Simulation summary

Formula, Space group, System, Method, Result
RbK2Tl2In2I7, I4/mmm, -, DFT (r2SCAN), bulk elastic modulus 14 GPa
Cs2RbCuWTeS4, P2_1/m, -, r2SCAN+rVV10, heat of formation -1.0 eV/atom
Mo3Se4, R-3, -, r2SCAN+rVV10, magnetic moment per atom 0.0 μB per atom
HfSeS, P3m1, -, DFT (r2SCAN), atomic volume 25 Å³ per atom
NbS, I4_1md, -, DFT (r2SCAN), volumetric mass density 6.64 g/cc; E_compound − E_competing phases 71 meV atom⁻¹; atomisation energy per atom 5.77 eV/atom; Fermi-level density of states 0.52 per eV per atom
CsLaCdTe3, Cmcm, -, "derived from HSE06, and from the study of doping limits (r2SCAN+rVV10, against HSE06's band edges)", energy span from the hole-doping limit to the electron-doping limit 1.96 eV
Ca2Sn5Te8, P4/mmm, -, r2SCAN+rVV10, magnetic moment per atom 0.0 μB per atom
spinel Mg2SiO4, -, -, DD-r2SCANH, DD-r²SCANH E_g(min. direct) − E_g(fundamental) 0.03 eV
Cs3Ga2AsSe3, Pnma, -, r2SCAN+rVV10, volumetric mass density 4.59 g/cc; E_compound − E_competing phases 63 meV atom⁻¹; atomisation energy per atom 3.23 eV/atom
CuInSiS4, I-4, -, r2SCAN+rVV10, bulk elastic modulus 50 GPa
ScCo2Zn, Fm-3m, -, DFT (r2SCAN), largest local moment 1.08 Bohr magnetons; saturation magnetization 0.00 T; magnitude of the spin polarisation of the Fermi-level density of states 0.00 %; FM stabilisation energy against the most favourable competing order -61.8 meV per magnetic atom
L10 FePt, P4/mmm, -, DFT (r2SCAN), calculated VBM–CBM gap 0.0 eV
K2PtTe2, Immm, substitutional antimony impurity at the tellurium site (Sb_Te), "the study of a defect (r2SCAN, against HSE06's band edges, with one trapped carrier's self-interaction removed)", ΔE_f of the defect at midgap under optimal growth conditions for its formation 0.98 eV
CsRbSn2I6, P2_1/m, -, r2SCAN+rVV10, heat of formation -1.0 eV/atom
SrCa3CdO5, Immm, -, DFT (r2SCAN), magnetic moment per atom 0.0 μB per atom
CdZnSi2As4, I-4, -, DFT (r2SCAN), heat of formation -0.2 eV/atom